First-principles data

crystal & space group & theory & CIELAB lightness L* & CIELAB red-green coordinate a* & b* & chroma (C*$_{ab}$) \\
\hline
SrNiP2 & Cmcm & DFT-r2SCAN & 72 & 2 & 8 & 9 \\
ZrAgAu2 & Pmmn & DFT-r2SCAN & 79 & -4 & 8 & 9 \\
ScP2S6 & R3 & r2SCAN+rVV10 & 48 & 1 & -9 & 9 \\
trigonal RhPt$_{2}$Te$_{6}$ & P$\bar{3}$1m, #162 & r2SCAN+rVV10 & 82 & -1 & -1 & 1 \\